First-principles data

With RPBE//rev-vdW-DF2, we obtain for MoO(C6H6)(ads) on O-precovered Mo(110) with an O areal density of 10.7 × 10^14 cm⁻² (surface cell area 1.12 nm²) (remark: the same calculation in rev-vdW-DF2 missed its lab check on clean surfaces; the layer rearranges into a higher form than its reference, and a lower one may exist; the layer has a lower arrangement that the search missed) a formation energy relative to Mo(s), CH4(g), H2O(g) and H2(g) of 6.82 eV.

Calculations on BHCl adsorbed on Ru(0001) with RPBE//rev-vdW-DF2 (remark: the same calculation in rev-vdW-DF2 missed its lab check) yield an E_form (ref. BH3(g), HCl(g), H2(g)) of -2.17 eV.